Simulation summary

## Ca2Pd3Cu (R-3m)
r2SCAN meta-GGA results
states at the Fermi level per eV per atom of its element (Ca 3d): 0.28
states at the Fermi level per eV per atom of its element (Pd 4d): 0.17
states at the Fermi level per eV per atom of its element (Cu 3d): 0.11

## Cs4(O2)F3 (C2/c)
r2SCAN+rVV10 results
field gradient Vzz (O): -24.8 ×10²¹ V/m²
field gradient's asymmetry (O): 0.84
quadrupole coupling size (O): 15.3 MHz
highest NQR line (O): 4.16 MHz

## MgH4S2I2 (Cmm2)
r2SCAN+rVV10 shifted to the HSE06 gap results
onset of direct absorption at 1 per μm: 4.91 eV
computed onset above band gap: 0.16 eV
onset of direct absorption at 10 per μm: 5.26 eV
direct absorption at 589 nm: 0.00 per μm
efficiency of an ideal solar cell 0.5 μm thick by direct absorption: 0.0 %

## NbV4Ni4P4 (I4/m)
r2SCAN meta-GGA results
remark: metallic, and in good metals electrons carry most of the heat
bulk over shear modulus: 1.89
longitudinal sound speed: 7.19 km/s
transverse sound speed: 4.00 km/s
mean sound speed: 4.46 km/s
Debye temperature: 579 K
minimum lattice thermal conductivity: 1.6 W/(m K)

## Y3RhIr2Zn2In (Amm2)
r2SCAN meta-GGA results
unscreened plasma energy of free electrons: 3.47 eV
least unscreened plasma energy over polarisations: 3.17 eV
lowest plasmon: 13.68 eV
plasmonic quality −ε1/ε2 at 633 nm: 0.17
sunlight absorbed by an opaque piece: 39 %
daylight through a 10 nm film: 23 %

## YFe5Al7 (Imm2)
r2SCAN+SOC results
spin magnetisation: 0.65 T
measured: YFe5Al7 (I4/mmm): saturation moment per atom = 0.446 μB (iron magnetization per formula unit)

## NbCuAl2 (P4/mmm)
r2SCAN meta-GGA results
bulk modulus: 148 GPa

## LaYCr2C3 (Cm)
r2SCAN meta-GGA results
bulk modulus: 132 GPa

## NaSrBi (P-62m)
r2SCAN+rVV10 results
computed least direct gap with spin-orbit coupling: 0.38 eV

## GaTeSe2 (P1)
r2SCAN+rVV10 results
mean Bader basin volume (Ga): 14.7 Å³
mean Bader basin volume (Te): 36.7 Å³
mean Bader basin volume (Se): 33.6 Å³

## CeOsP2 (R-3m)
r2SCAN shifted to the HSE06 gap results
refractive index at long wavelengths: 5.53
electronic permittivity: 30.6
refractive index at 589 nm: 4.43
birefringence at long wavelengths: 0.990
birefringence at 589 nm: 0.480
onset of direct absorption at 1 per μm: 1.01 eV

## NaMnPaSe4 (Imma)
r2SCAN+rVV10 results
energy above hull: 50 meV/atom
cohesive energy: 4.48 eV/atom
density: 5.68 g/cm³
formation energy with spin-orbit coupling: -1.306 eV/atom